[r²SCAN] BaPbO2 (P4/mmm, No. 123): electron band mass = 0.21 m_e
[r2SCAN+rVV10] CdSn3O4 (P4mm): electron band mass = 0.92 m_e
[HSE06+D3(BJ)] RuO4 (ruthenium tetroxide) (C2/c, No. 15), (100) biaxial strain, ε∥ = -3%, ε⊥ = 0: electron band mass = 2.10 m_e
[HSE06] thortveitite (Sc2Si2O7) (C2/m), at 5 GPa: electron band mass = 1.73 m_e
[HSE06] 8H-silicon carbide, (11-20) biaxial strain, ε∥ = -2.4%, ε⊥ = 0: electron band mass = 0.37 m_e [measured: unstrained SiC (alpha, wurtzite, P63mc): electron mass = 0.6 m_e (300 K)]
[rev-vdW-DF2] carbon dioxide phase III, under an applied pressure of 2 GPa: electron band mass = 1.44 m_e
[PBEsol] Al2OTe2 (Imm2): electron band mass = 0.37 m_e
[GLLB-SC] PdS2Br6 (P-1, No. 2), under an applied pressure of 8 GPa: electron band mass = 0.40 m_e